Computed values

Al2Te5 in I4/m, tetragonal | Meep, on r²SCAN+rVV10 with the gap of HSE06 | ER of the wire-grid polarizer (WGP) at 365 nm: 31.3 dB | transmission of the wire grid at 365 nm: 65 %
HfMgNi4 in F-43m, cubic | r²SCAN | theoretical density: 9.34 g/cm³ | energy above the convex hull of competing phases: 2 meV per atom | E_coh: 4.83 eV atom⁻¹ | DOS at EF: 0.67 per eV per atom
Li3Pb2Lu3Te8 in R-3m, gap: G0W0, wavelength: 248, period: 100, width: 30, height: 150 | Meep, on r²SCAN+rVV10 with the gap of G₀W₀@r²SCAN | ER of the wire-grid polarizer (WGP) at 248 nm: 40.0 dB | transmission of the wire grid at 248 nm: 42 %
GdOBr in P4/nmm | Boltzmann equation in r²SCAN+rVV10 (remark: without scattering by spins) | lattice thermal conductivity anisotropy ratio κ_max/κ_min at 300 K (BTE, r2SCAN): 8.07 | κ_lat along the lowest-conductivity axis (T = 300 K, BTE, r²SCAN): 1.19 W/(m K) | mean phonon thermal conductivity κph at 300 K calculated using r2SCAN with van der Waals corrections: 6.8 W/(m K)
PF3 (phosphorus trifluoride) in P2_13, cubic | optB86b-vdW | atomic volume: 18.2 A^3/atom
AsCd2Sb in Pca2_1, orthorhombic | r²SCAN+rVV10 | atomic volume: 26.1 A^3/atom
Mg3Sb2 in Cmmm, temperature: 300 | Boltzmann equation in PET-MAD, on a structure that the potential relaxed and DFT didn't | mean phonon thermal conductivity κph at 300 K from the Peierls-Boltzmann equation with a learned interatomic potential: 3.88 W/(m K) | highest principal lattice thermal conductivity at 300 K from the Peierls–Boltzmann equation with a machine-learned force field: 5.54 W/(m K) | smallest principal value of the MLIP-based BTE lattice thermal conductivity tensor at 300 K: 3.02 W/(m K) | κL anisotropy (max/min) at 300 K from the phonon BTE with an ML potential: 1.83 | direction-averaged LTC in the isotopically pure limit at 300 K (MLP-based phonon BTE): 3.91 W/(m K) | average phonon broadening relative to mode frequency at 300 K from the BTE with a machine-learning force field: 2.01 % [observed: Mg3Sb2 (P-3m1): thermal conductivity 1.4 W/(m K) (300 K)]
NiPd2GaTe2 in P63/mmc | r²SCAN | modulus of elasticity in shear: 19 GPa | elastic modulus: 49 GPa